First-principles data

Crystal & Space group & Theory & Re(ε) at 633 nm & Imaginary part of the relative permittivity at 633 nm \\
\hline
tetragonal HfTi$_{2}$PtN & P4/mmm & r2SCAN & 1.5 & 18 \\
orthorhombic Ag3AuTe2 & Ibam, no. 72 & r2SCAN+rVV10 & 12 & 15 \\